{"compound": "SiTeS", "space_group": "P21/c", "method": "hybrid DFT (HSE06)", "volume per atom [Å³/atom]": 34.0}
{"compound": "ZrNi4Zn", "space_group": "F-43m", "method": "r2SCAN+rVV10", "volume per atom [Å³/atom]": 12.5}
{"compound": "calcium magnesium nitride Ca6Mg2N", "space_group": "Fm-3m, no. 225", "method": "DFT (r2SCAN)", "volume per atom [Å³/atom]": 30.5}
{"compound": "α-La3Al11", "method": "DFT (r2SCAN)", "volume per atom [Å³/atom]": 20.9}